Pd₂Si (dipalladium silicide) (space group #139); LDA; E_form: -0.6 eV/atom; vs experimental value: Pd2Si (P-62m): formation enthalpy = -240 kJ/mol (298 K)
Mg₂CdNd (space group #225); MACE-MPA-0 (machine-learned potential); E_form: -0.2 eV/atom
Zr₂Pt₂GaBi (space group #122); PBEsol; V/N: 21 Å3/atom
ordered Hf₀.₅Ti₀.₅In₀.₅Al₀.₅ (space group #99); PBEsol; softest optical mode frequency at q = 0 (negative if unstable): 92.86 cm^-1; ρ_ph(300 K) in the ab plane: 16.19 μΩ-cm; e-ph resistivity at 300 K (I ∥ c): 73.59 μΩ-cm; electron-phonon coupling parameter: 0.349; 300 K electron mean free path: 5.623 nm
Cs₂CaCd₂Te₄ (space group #12); GW (G₀W₀@r²SCAN); calculated band gap: 2.8 eV
3R-niobium(IV) selenide, (0001) biaxial strain, ε = -1%; r²SCAN+D3(BJ); electronic DOS in a window of about ±0.2 eV centered on the Fermi energy: 0.881 states/eV per atom; average Fermi velocity: 2.434 10⁵ m/s; strain energy E_s: 2.714 meV/atom; mean in-plane stress σ_∥ (positive = tensile): -2.097 GPa
tetragonal silicon(IV) sulfide (space group #122); r²SCAN; average lattice thermal conductivity at 300 K: 14.70 W/m-K; lattice thermal conductivity perpendicular to the c axis at 300 K: 13.16 W/m-K; lattice contribution to the c-axis thermal conductivity at 300 K: 17.78 W/m-K; average lattice thermal conductivity of the isotopically pure crystal at 300 K: 14.97 W/m-K
VB (vanadium monoboride) (space group #62); LDA (VWN); electronic DOS in a window of about ±0.2 eV centered on the Fermi energy: 0.274 states/eV per atom